Q: What does r²SCAN give for interstitial P in TaW3 (Immm)?
A: The binding energy for single-P insertion is -3.83 eV, the relaxation volume Ω_rel of an interstitial phosphorus atom is 21.0 Å³ and the P-induced change in net cell magnetic moment (one atom added) is 0.00 μB.

Task: estimate the r²SCAN result for interstitial P in Nb3AlC (Cmcm) (remark: with one C atom pushed out of its site, with the framework broken).
Answer: binding energy for single-P insertion -1.79 eV

Task: estimate the r²SCAN result for P_i in orthorhombic Hf1 N2 Ti2 (#71).
Answer: binding energy for single-P insertion 0.46 eV, relaxation volume Ω_rel of an interstitial phosphorus atom 10.5 Å³ and P-induced change in net cell magnetic moment (one atom added) 0.00 μB

Task: estimate the r²SCAN result for interstitial P in Ti3RhN (Cmcm).
Answer: binding energy for single-P insertion -0.62 eV, relaxation volume Ω_rel of an interstitial phosphorus atom 17.6 Å³ and P-induced change in net cell magnetic moment (one atom added) 0.00 μB

Task: estimate the r²SCAN result for P_i in rhombohedral BOYS (Sr3Y(BO3)3) (#148) (remark: with the framework broken).
Answer: binding energy for single-P insertion -3.57 eV

Task: estimate the r²SCAN result for interstitial P in SrMg8Ga4 (I4/mmm) (remark: with the framework broken).
Answer: binding energy for single-P insertion 0.40 eV